## 6H-rubidium magnesium trifluoride, +1.2% isotropic strain within the (0001) plane
GGA-PBEsol results
perpendicular strain ε_⊥ along the (0001) normal: -0.646 %

## C2SiTi (No. 160), -0.75% isotropic strain within the (0001) plane
GGA-PBEsol results
perpendicular strain ε_⊥ along the (0001) normal: 0.409 %

## ordered PbS0.5Se0.5 (No. 166), -1.5% isotropic strain within the (0001) plane
GGA-PBE results
perpendicular strain ε_⊥ along the (0001) normal: 1.504 %

## intermetallic TaCu (No. 166), +1.5% isotropic strain within the (0001) plane
GGA-PBEsol results
perpendicular strain ε_⊥ along the (0001) normal: -0.970 %

## BiSb3Te6 (No. 160), +0.5% isotropic strain within the (0001) plane
PBE+D3(BJ) results
perpendicular strain ε_⊥ along the (0001) normal: -0.529 %

## Hf2PtNiSn2 (R3m), -1.5% biaxial strain in the (0001) plane
GGA-PBEsol results
perpendicular strain ε_⊥ along the (0001) normal: 1.173 %

## calcite-type scandium orthoborate, +3.6% isotropic strain within the (0001) plane
GGA-PBE results
perpendicular strain ε_⊥ along the (0001) normal: -3.486 %

## Cd3Se2Te (No. 156), +3% isotropic strain within the (0001) plane
r²SCAN results
perpendicular strain ε_⊥ along the (0001) normal: -2.507 %

## InGaAsSb (R3m), -2% biaxial strain in the (0001) plane
LDA results
perpendicular strain ε_⊥ along the (0001) normal: 1.305 %

## ClCs2F (No. 166), +1.2% isotropic strain within the (0001) plane
r²SCAN results
perpendicular strain ε_⊥ along the (0001) normal: -1.327 %

## barium cadmium phosphide BaCd2P2 (No. 164), -1.6% isotropic strain within the (0001) plane
GGA-PBE results
perpendicular strain ε_⊥ along the (0001) normal: 1.033 %

## Mo4SSe7 (P3m1), -1.2% biaxial strain in the (0001) plane
PBE+D3(BJ) results
perpendicular strain ε_⊥ along the (0001) normal: 0.494 %

## lithium calcium aluminium fluoride (LiCAF), +1% isotropic strain within the (0001) plane
GGA-PBE results
perpendicular strain ε_⊥ along the (0001) normal: -0.927 %

## scandium indium gallium oxide ScIn2GaO6 (No. 146), +1.5% isotropic strain within the (0001) plane
GGA-PBEsol results
perpendicular strain ε_⊥ along the (0001) normal: -1.449 %

## otavite (cadmium(II) carbonate), +4.5% isotropic strain within the (0001) plane
GGA-PBEsol results
perpendicular strain ε_⊥ along the (0001) normal: -6.477 %

## RuCoNi2Al4 (R-3m), -0.8% biaxial strain in the (0001) plane
GGA-PBE results
perpendicular strain ε_⊥ along the (0001) normal: 0.458 %

## Mn2IrCoGe2 (P-6m2), +1% biaxial strain in the (0001) plane
GGA-PBEsol results
perpendicular strain ε_⊥ along the (0001) normal: -0.532 %

## layered LiCoO2 (R-3m), +1% biaxial strain in the (0001) plane
GGA-PBE results
perpendicular strain ε_⊥ along the (0001) normal: -0.595 %

## platinum vanadium silicide PtVSi (No. 194), +0.75% isotropic strain within the (0001) plane
GGA-PBEsol results
perpendicular strain ε_⊥ along the (0001) normal: -0.679 %

## GaGe2SbTe5 (No. 156), -1.5% isotropic strain within the (0001) plane
rVV10 results
perpendicular strain ε_⊥ along the (0001) normal: 1.841 %

## Hg3Mg5S4Se4 (No. 160), -1.5% isotropic strain within the (0001) plane
GGA-PBE results
perpendicular strain ε_⊥ along the (0001) normal: 1.216 %

## intermetallic Hf3Ti2Ga3 (No. 193), -1.2% isotropic strain within the (0001) plane
r²SCAN results
perpendicular strain ε_⊥ along the (0001) normal: 0.569 %

## Mo2Se7TeW2 (No. 156), -3% isotropic strain within the (0001) plane
PBE+D3(BJ) results
perpendicular strain ε_⊥ along the (0001) normal: 1.265 %

## ordered W0.5Mo0.5Te2 (No. 187), +4.5% isotropic strain within the (0001) plane
rev-vdW-DF2 results
perpendicular strain ε_⊥ along the (0001) normal: -2.207 %

## intermetallic Pd2Na (No. 194), -1.2% isotropic strain within the (0001) plane
GGA-PBE results
perpendicular strain ε_⊥ along the (0001) normal: 0.782 %

## Mo4SSe3Te4 (P3m1), -1.6% biaxial strain in the (0001) plane
PBE+D3(BJ) results
perpendicular strain ε_⊥ along the (0001) normal: 0.689 %

## tungsten molybdenum rhenium selenide WMo2ReSe8 (No. 187), -1% isotropic strain within the (0001) plane
PBE+D3(BJ) results
perpendicular strain ε_⊥ along the (0001) normal: 0.566 %

## magnesium zinc oxide MgZn5O6 (No. 156), +1% isotropic strain within the (0001) plane
GGA-PBE results
perpendicular strain ε_⊥ along the (0001) normal: -0.962 %

## Ga6N5P (No. 156), +1% isotropic strain within the (0001) plane
GGA-PBEsol results
perpendicular strain ε_⊥ along the (0001) normal: -0.468 %

## niobium tungsten telluride NbWTe4 (No. 187), -3% isotropic strain within the (0001) plane
rev-vdW-DF2 results
perpendicular strain ε_⊥ along the (0001) normal: 2.162 %

## FePSe3 (No. 148), -3.6% isotropic strain within the (0001) plane
PBE+D3(BJ) results
remark: doubtful
perpendicular strain ε_⊥ along the (0001) normal: 6.751 %

## aluminum vanadium carbide AlVC2 (No. 156), +2% isotropic strain within the (0001) plane
GGA-PBEsol results
perpendicular strain ε_⊥ along the (0001) normal: -1.107 %